1. amorphous In-Zn mixed oxide with a molar In-to-Zn ratio of 1:5, Zn atom (bonded to 4 O; 3.90 Å from the defect) at interstitial H (charge -1; as H on metal; nearest metals Zn at 1.7 Å, Zn at 1.7 Å, In at 2.7 Å, In at 3.0 Å and Zn at 3.0 Å): r2SCAN meta-GGA (remark: such values missed their lab check; a learned potential made the glass; usually not the lowest form at this charge; the sign means little, as η is near 1) ⁶⁷Zn NMR quadrupolar coupling parameter C_Q 13.3 MHz, quadrupolar asymmetry parameter ηQ 0.95
2. amorphous InGaZnO4 of low density (4.75 g/cm³), Zn atom (bonded to 4 O at 1.91 to 2.07 Å), defect-free, quenched sample 7: LAK on r2SCAN geometries (remark: such values missed their lab check; a learned potential made the glass) ⁶⁷Zn NMR quadrupolar coupling parameter C_Q -21.6 MHz
3. amorphous indium gallium zinc oxide with an atomic ratio of In:Ga:Zn = 1:1:4, Zn atom (bonded to 4 O; 3.31 Å from the defect) at an O vacancy holding two H (charge 0; as two H on metals; the missing O was bonded to 1 Ga and 2 Zn; nearest metals Zn at 1.8 Å, Zn at 1.9 Å, Ga at 2.4 Å, Zn at 3.3 Å and Ga at 3.3 Å): LAK on r2SCAN geometries (remark: such values missed their lab check; a learned potential made the glass) ⁶⁷Zn NMR quadrupolar coupling parameter C_Q 16.8 MHz
4. amorphous indium gallium zinc oxide with an atomic ratio of In:Ga:Zn = 3:1:1, Zn atom (bonded to 4 O at 1.94 to 2.11 Å), pristine, quenched model 4: r2SCAN with semicore states (remark: such values missed their lab check; a learned potential made the glass) ⁶⁷Zn NMR quadrupolar coupling parameter C_Q 21.9 MHz
5. amorphous Ga-Zn mixed oxide with a molar Ga-to-Zn ratio of 1:5, Zn atom (bonded to 4 O; 3.94 Å from the defect) at an O vacancy holding one H (charge -1; as H on metal; the missing O was bonded to 2 Ga and 1 Zn; nearest metals Ga at 1.7 Å, Zn at 1.8 Å, Ga at 2.5 Å, Zn at 3.1 Å and Zn at 3.3 Å): r2SCAN meta-GGA (remark: such values missed their lab check; a learned potential made the glass; metals trap two of the electrons, and in HSE06 such forms are almost never as stable as charge +1) ⁶⁷Zn NMR quadrupolar coupling parameter C_Q 20.2 MHz, quadrupolar asymmetry parameter ηQ 0.77
6. amorphous indium gallium zinc oxide with an atomic ratio of In:Ga:Zn = 1:1:2, Zn atom (bonded to 4 O and 1 H; to 4 O without the defect; 1.59 Å from the defect) at an O vacancy holding one H (charge +1; as H on metal; the missing O was bonded to 1 In, 1 Ga and 2 Zn; nearest metals Zn at 1.6 Å, In at 2.0 Å, Ga at 2.5 Å, Zn at 3.1 Å and Zn at 3.3 Å): LAK on r2SCAN geometries (remark: such values missed their lab check; a learned potential made the glass; includes a lasting rearrangement of the glass; the sign means little, as η is near 1) ⁶⁷Zn NMR quadrupolar coupling parameter C_Q 16.8 MHz
7. amorphous indium gallium zinc oxide with an atomic ratio of In:Ga:Zn = 2:1:2, Zn atom (bonded to 4 O; 3.33 Å from the defect) at interstitial H (charge -1; as a hydroxyl; nearest metals In at 2.6 Å, In at 2.6 Å, Zn at 2.7 Å, Zn at 2.8 Å and Zn at 3.0 Å): LAK on r2SCAN geometries (remark: such values missed their lab check; a learned potential made the glass; it may ionize in a larger cell; metals trap two of the electrons, and in HSE06 such forms are almost never as stable as charge +1; includes a lasting rearrangement of the glass) ⁶⁷Zn NMR quadrupolar coupling parameter C_Q 27.7 MHz
8. amorphous In-Zn oxide (In:Zn = 2:1), Zn atom (neighbours O at 1.81, 1.86 and 1.98 Å; nearest metal Zn at 2.86 Å; 2.28 Å from the defect) at an O vacancy (charge +2; the missing O was bonded to 1 In and 3 Zn; nearest metals Zn at 2.0 Å, Zn at 2.0 Å, Zn at 2.3 Å, In at 2.7 Å and In at 3.3 Å): r2SCAN meta-GGA (remark: such values missed their lab check; a learned potential made the glass) ⁶⁷Zn NMR quadrupolar coupling parameter C_Q 50.8 MHz, quadrupolar asymmetry parameter ηQ 0.76